{"formula": "Mg-Co-Zn compound MgCo₆Zn₆", "sg": "No. 71", "case": "neutral cobalt-site vacancy (V(Co)) (site 1 of 2), relative to the pure elements, supercell of 26 atoms", "xc": "SevenNet-l3i5 (machine-learned potential)", "formation energy [eV]": 0.70}
{"formula": "Ti3VPdSi3", "sg": "Pm", "case": "neutral Pd vacancy, 32-atom cell, from the pure elements", "xc": "r²SCAN-L", "remark": "doubtful: it includes the strain energy of another functional's geometry", "formation energy [eV]": 1.49}
{"formula": "In₇As₂Sb₅", "sg": "No. 12", "case": "neutral antimony-site vacancy (V(Sb)) (site 2 of 3), relative to the pure elements, supercell of 42 atoms", "xc": "r²SCAN", "formation energy [eV]": 0.22}
{"formula": "SrAl2P2", "sg": "P63/mmc", "case": "neutral Al interstitial, 40-atom cell, from the pure elements", "xc": "r²SCAN", "remark": "doubtful", "formation energy [eV]": 2.13}
{"formula": "RhPd8", "sg": "I4/mmm", "case": "neutral H interstitial, 27-atom cell, Rh-rich", "xc": "GGA-PBEsol", "formation energy [eV]": -0.22}
{"formula": "FrNaH₂ (francium sodium hydride)", "sg": "No. 129", "case": "neutral hydrogen self-interstitial (Hᵢ), relative to the pure elements, supercell of 32 atoms", "xc": "r²SCAN+rVV10", "remark": "doubtful: the cell's symmetry or starting geometry may have kept it from a lower structure", "formation energy [eV]": 2.16}
{"formula": "Y-Au-In compound YAuIn", "sg": "No. 157", "case": "neutral antisite gold on the yttrium sublattice (Au(Y)), relative to the pure elements, supercell of 27 atoms", "xc": "HSE", "remark": "doubtful: it includes the strain energy of another functional's geometry", "formation energy [eV]": 2.64}
{"formula": "ordered Mg₀.₃₇₅Cd₀.₃₇₅Zn₀.₂₅Se", "sg": "No. 81", "case": "neutral cadmium-site vacancy (V(Cd)) (site 2 of 2), relative to the pure elements, supercell of 32 atoms", "xc": "mBEEF", "remark": "doubtful: it includes the strain energy of another functional's geometry", "formation energy [eV]": 3.67}
{"formula": "HfRuNiSi₂ (hafnium ruthenium nickel silicide)", "sg": "No. 119", "case": "neutral antisite ruthenium on the hafnium sublattice (Ru(Hf)), relative to the pure elements, supercell of 25 atoms", "xc": "r²SCAN", "formation energy [eV]": 2.97}
{"formula": "spinel MgIn₂Se₄", "case": "neutral magnesium-site vacancy (V(Mg)), relative to the pure elements, supercell of 28 atoms", "xc": "r²SCAN+rVV10", "formation energy [eV]": 4.80}
{"formula": "VNb₄O₁₂ (vanadium niobium oxide)", "sg": "No. 1", "case": "neutral fluorine interstitial defect (Fᵢ), relative to the pure elements, supercell of 34 atoms", "xc": "r²SCAN", "formation energy [eV]": -1.46}
{"formula": "MgSnZn2O4", "sg": "Cm", "case": "neutral Zn vacancy (site 1 of 2), 32-atom cell, from the pure elements", "xc": "r²SCAN", "formation energy [eV]": 1.61}
{"formula": "In-Sn-Bi compound InSnBi", "sg": "No. 156", "case": "neutral tin-site vacancy (V(Sn)), relative to the pure elements, supercell of 27 atoms", "xc": "SevenNet-l3i5 (machine-learned potential)", "formation energy [eV]": 0.12}
{"formula": "Hf-Al-Sn compound Hf₅AlSn₂", "sg": "No. 15", "case": "neutral hafnium-site vacancy (V(Hf)) (6-fold site), relative to the pure elements, supercell of 32 atoms", "xc": "PET-OMat-S (machine-learned potential)", "formation energy [eV]": 1.46}
{"formula": "In-Al compound In₅Al", "sg": "No. 69", "case": "neutral indium-site vacancy (V(In)) (10-fold site), indium-rich, 24 atoms/cell", "xc": "r²SCAN+rVV10", "remark": "doubtful", "formation energy [eV]": 0.27}
{"formula": "shandite (Ni₃Pb₂S₂)", "case": "neutral sulfur-site vacancy (V(S)), relative to the pure elements, supercell of 28 atoms", "xc": "GGA-PBEsol", "formation energy [eV]": 2.79}